DFT (PBEsol) predicts that Nb₂WTaSi₄Sb₄ (space group I4mm, tetragonal) has a density of states within about 0.4 eV of the Fermi energy of 0.298 states/eV per atom, a Voigt–Reuss–Hill shear modulus of 101.6 GPa, an E_VRH of 249.2 GPa, a C11 of 317.5 GPa, a C12 of 45.08 GPa and a C13 of 90.95 GPa.
DFT (PBEsol) gives CdZnCo₄Mg₆Si₄ (space group Cm, monoclinic) (constrained to the Mg₆Ir₄ZnCdSi₄ lattice) a density of states within about 0.4 eV of the Fermi energy of 0.493 states/eV per atom.
rev-vdW-DF2 gives AsO2 (space group Pmna) (at 4.5 GPa) a density of states within about 0.4 eV of the Fermi energy of 0.036 states/eV per atom.
DFT-LDA predicts that Sn₂Pt₅Ag₅ (space group Pmmm, orthorhombic) has a density of states within about 0.4 eV of the Fermi energy of 0.463 states/eV per atom.